Computed values

Pnma MoO3(100) on Pm-3m PbTiO3(110) by r2SCAN+rVV10 → work of separation (WoS) 0.272 J m⁻², shortest nearest-neighbour distance across the interface 2.73 angstrom, interface dipole (ID) 0.725 eV